Compound	System	Theory	Remark	ω_harm (lowest mode of the band) [cm-1]	ω_harm (highest mode of the band) [cm-1]
α-cristobalite SiO2(101) surface with 4.9 single silanol groups per nm²	band of the bend of OH bonded to Hf and O (mixed with the torsion of OH bonded to Si; bend of OH bonded to Hf and Si; the lower in wavenumber of 2 such; 2 modes per cell) at the reacting site after the step O-HfCl3* + H2O2 → O-HfCl2(OOH)* + HCl (earlier: HfCl4 binds at O-H and loses Cl as HCl), 1.6 nm² supercell	r2SCAN+rVV10	such values missed their lab check in r2SCAN+rVV10; the product may have lower forms; less sure, as it couples to atoms that were held	617	631